First-principles data

extra O atom at an interstitial site near the amorphous Al2O3/amorphous SiO2 interface, 0.3 Å into the amorphous SiO2 from interface 2, bonded to 1 Al + 1 O + 1 Si at charge 0, bonded to 3 Al at charge -2 by HSE06 hybrid DFT (remark: one site in one model; a metastable level; its depth differs with its charge; this method missed its lab check) => 0/-1 CTL referenced to the VBM of amorphous Al2O3 2.20 eV, EC − Et (0/-1, a-Al2O3) 3.24 eV, 0/-1 CTL referenced to the VBM of amorphous SiO2 2.68 eV, EC − Et (0/-1, a-SiO2) 4.79 eV, -1/-2 CTL referenced to the VBM of amorphous Al2O3 1.62 eV, EC − Et (-1/-2, a-Al2O3) 3.82 eV